Computed values

formula; space group; case; theory; calculated minimum direct band gap [eV]
Sr2BaO3; P-3m1, #164; under uniaxial strain of -3% in the [0001] direction; HSE06@PBE; 4.279
Si2GeN4; P21/m, #11; uniaxial strain ∥ [010]: +2%, transverse dimensions constant; DFT (PBEsol); 3.594